First-principles data

MgGeAsP [I2₁2₁2₁] was studied in LAK (remark: doubtful: it includes the strain energy of another functional's geometry), where its formation energy referenced to the I4̄2d phases of MgGeP₂ and MgGeAs₂ equals 6.942 meV/atom.